Simulation summary

RhMg2Ca [Pnma, No. 62] by r2SCAN meta-GGA => states at the Fermi level 0.45 per eV per atom